Simulation summary

| Formula | Space group | Case | Method | Remark | Ge 2p core-level shift relative to the perfect crystal [eV] |
|---|---|---|---|---|---|
| diamond-cubic germanium | Fd-3m | Ir_Ge center, at the measured lattice, charge -1, atom: Ge with 1 Ir at 2.37 Å and 3 Ge at 2.43 Å, 2.4 Å from the defect | PBEsol ΔSCF on r2SCAN geometries | such values missed their lab check; the ground state's spin is unsure; one k-point can split like atoms by about 0.3 eV; less sure, as charge may have moved towards the hole | -0.74 |